formula; symmetry; case; method; remark; result
Bi2O2Se; I4/mmm, tetragonal; (101)-oriented surface, slab thickness = 11.1 Å; PBEsol; -; E_vac − E_CBM 3.31 eV
TiSiO4; Cmmm, orthorhombic; -; MACE-MPA-0+D3(BJ) (machine-learned potential); without LO-TO splitting; highest phonon wavenumber at q = 0 (without LO–TO splitting) 853 cm^-1
Ti2N2FBr; Pmm2; sheet, 2 layers; LDA+U; doubtful; ionization energy 6.33 eV
Mg2CdZn3O6; P3m1; F substituting for O (site 3 of 6), 1 in 18; PBE+D3(BJ); doubtful: it includes the strain energy of another functional's geometry; substitution energy -0.23 eV